First-principles data

formula & space group & case & method & result \\
\hline
monoclinic Co2O4Sr & P2_1/m, No. 11 & - & r2SCAN+U & rms displacement at 298 K (Sr, a) 0.069 Å; rms displacement at 298 K (Sr, b) 0.066 Å; rms displacement at 298 K (Sr, c) 0.062 Å; rms displacement at 298 K (Co, a) 0.047 Å; rms displacement at 298 K (Co, b) 0.050 Å; rms displacement at 298 K (Co, c) 0.052 Å \\
gamma-FeLiO2 & I4_1/amd, No. 141 & at 300 K & r2SCAN+U & frequency below which heat is carried in 100 nm grains (50%) 109 cm-1; frequency below which heat is carried in 100 nm grains (90%) 371 cm-1 \\
Bi2Nb3S6 & P63/mcm & - & DFT-r2SCAN & rms displacement along one axis at 0 K (Bi) 0.038 Å; rms displacement along one axis at 0 K (Nb) 0.034 Å; rms displacement along one axis at 0 K (S) 0.046 Å \\
rhombohedral MgSeTeZn & R3m, No. 160 & holes & HSE06+SOC & highest power factor over relaxation time (300 K) 5.5 ×10¹⁰ W/(m K² s); highest power factor over relaxation time (600 K) 12 ×10¹⁰ W/(m K² s); highest power factor over relaxation time (900 K) 18 ×10¹⁰ W/(m K² s) \\